Simulation summary

Crystal, Space group, Theory, Result
intermetallic Sc₂Fe₃Co, "Cmcm, No. 63", r²SCAN, density 6.03 g/cm³; energy above competing phases 17 meV/atom; cohesive energy 4.70 eV/atom; states at Fermi level 0.35 per eV per atom
Ac2CdO4, Pbca, r²SCAN, density 8.53 g/cm³; energy above competing phases 71 meV/atom; cohesive energy 5.63 eV/atom
nickel copper boride (Ni₁₁CuB₁₂), "Cm, No. 8", r²SCAN, density 7.27 g/cm³; energy above competing phases 36 meV/atom; cohesive energy 5.56 eV/atom; states at Fermi level 0.29 per eV per atom
zirconium niobium oxide (ZrNb₄O₈), "P6̄m2, No. 187", r²SCAN, density 6.11 g/cm³; energy above competing phases 64 meV/atom; cohesive energy 6.94 eV/atom
Sr₂SnO₄ (distrontium stannate), "P4₂/ncm, No. 138", r²SCAN, density 5.70 g/cm³; energy above competing phases -11 meV/atom; cohesive energy 5.22 eV/atom
CsSc20S22, Pmm2, r²SCAN+rVV10, density 3.45 g/cm³; energy above competing phases 55 meV/atom; cohesive energy 5.67 eV/atom; states at Fermi level 0.40 per eV per atom
BeAlGe₂AsTe, "P3m1, No. 156", r²SCAN+rVV10, density 4.67 g/cm³; energy above competing phases 81 meV/atom; cohesive energy 3.83 eV/atom
CuO2, Pnnm, r²SCAN+rVV10, density 5.79 g/cm³; energy above competing phases 315 meV/atom; cohesive energy 3.53 eV/atom; states at Fermi level 0.58 per eV per atom
BaB5C2N2H3, Cm, r²SCAN, density 3.12 g/cm³; energy above competing phases 44 meV/atom; cohesive energy 5.65 eV/atom
Ta₃Pt₃WSe₆S₈, "P3̄, No. 147", r²SCAN, density 7.22 g/cm³; energy above competing phases 76 meV/atom; cohesive energy 4.92 eV/atom; states at Fermi level 0.33 per eV per atom
lead platinum selenide (Pb₂PtSe₂), "P1, No. 1", r²SCAN, density 9.65 g/cm³; energy above competing phases 90 meV/atom; cohesive energy 3.74 eV/atom
Nb3Ni11TlSb2, P4/mmm, r²SCAN, density 8.91 g/cm³; energy above competing phases 47 meV/atom; cohesive energy 4.78 eV/atom; states at Fermi level 0.40 per eV per atom
intermetallic Lu₂NiAl, "Fm3̄m, No. 225", r²SCAN, density 9.10 g/cm³; energy above competing phases 138 meV/atom; cohesive energy 4.59 eV/atom; states at Fermi level 0.45 per eV per atom
potassium yttrium rhodium telluride (K₃YRh₂Te₆), "C2/m, No. 12", r²SCAN+rVV10, density 5.41 g/cm³; energy above competing phases 100 meV/atom; cohesive energy 3.75 eV/atom
titanium ruthenium boride (Ti₃Ru₅B₂), "P4/mbm, No. 127", r²SCAN, density 8.80 g/cm³; energy above competing phases 22 meV/atom; cohesive energy 6.46 eV/atom; states at Fermi level 0.62 per eV per atom
zinc manganese oxide (ZnMn₂O₃), "C2/m, No. 12", r²SCAN, density 5.92 g/cm³; energy above competing phases 72 meV/atom; cohesive energy 4.49 eV/atom
LiSr₄SbS₃, "P6₃/mmc, No. 194", r²SCAN+rVV10, density 3.87 g/cm³; energy above competing phases 52 meV/atom; cohesive energy 4.37 eV/atom
YbCu7Mn4AlGe3Se16, P1, HSE, density 5.17 g/cm³; energy above competing phases 36 meV/atom
SrLa2W2ReN9, P-1, r²SCAN, density 6.52 g/cm³; energy above competing phases 47 meV/atom
vanadium tungsten tin arsenide (V₃W₁₃SnAs), "Amm2, No. 38", r²SCAN, density 15.58 g/cm³; energy above competing phases 83 meV/atom; cohesive energy 6.91 eV/atom; states at Fermi level 0.47 per eV per atom
lithium lanthanum telluride (LiLaTe₂), "R3̄m, No. 166", r²SCAN+rVV10, density 5.30 g/cm³; energy above competing phases 33 meV/atom; cohesive energy 4.30 eV/atom
Zn₂GaSbN₄, "Pmn2₁, No. 31", r²SCAN, density 6.30 g/cm³; energy above competing phases 38 meV/atom; cohesive energy 3.57 eV/atom
silver mercury tin selenide (Ag₄Hg₃Sn₂Se₉), "P1, No. 1", r²SCAN+rVV10, density 6.79 g/cm³; energy above competing phases 28 meV/atom; cohesive energy 2.81 eV/atom
intermetallic MgPd₅Ag₂, "P2/m, No. 10", r²SCAN, density 10.28 g/cm³; energy above competing phases 16 meV/atom; cohesive energy 3.75 eV/atom; states at Fermi level 0.55 per eV per atom
indium titanium nitride (InTi₄N₅), "R3̄m, No. 166", r²SCAN, density 5.67 g/cm³; energy above competing phases 55 meV/atom; cohesive energy 6.05 eV/atom; states at Fermi level 0.23 per eV per atom
Li₂HgGaAlS₅, "C2, No. 5", r²SCAN, density 3.72 g/cm³; cohesive energy 3.57 eV/atom
BiGeTe3, Cmc21, r²SCAN+rVV10, density 6.42 g/cm³; energy above competing phases -28 meV/atom; cohesive energy 2.99 eV/atom
cesium calcium beryllium chloride (Cs₂CaBeCl₆), "Fm3̄m, No. 225", r²SCAN, density 3.34 g/cm³; energy above competing phases 159 meV/atom; cohesive energy 3.65 eV/atom
cadmium zinc sulfide (CdZn₃S₄), "I4̄2m, No. 121", r²SCAN, density 4.34 g/cm³; energy above competing phases 11 meV/atom; cohesive energy 3.08 eV/atom
Ta₂NiTeSe₄, "Cmcm, No. 63", r²SCAN+rVV10, density 7.77 g/cm³; energy above competing phases 19 meV/atom; cohesive energy 5.10 eV/atom; states at Fermi level 0.23 per eV per atom
lithium gallium vanadium oxide (LiGaVO₄), "Imma, No. 74", r²SCAN, density 4.49 g/cm³; energy above competing phases 90 meV/atom; cohesive energy 5.26 eV/atom
In₃BO₆, "Pnma, No. 62", r²SCAN, density 6.44 g/cm³; energy above competing phases 75 meV/atom; cohesive energy 5.04 eV/atom